DFT results

## Ga2Mg2Se2S3 (P-3m1, No. 164)
r²SCAN and r²SCAN+rVV10 results
ε_inf: 5.60
ionic dielectric constant: 4.55
optical index n: 2.37
double refraction: 0.089
sub-bandgap reflectance: 0.165
electronic polarisability: 27.7 Å³ per formula unit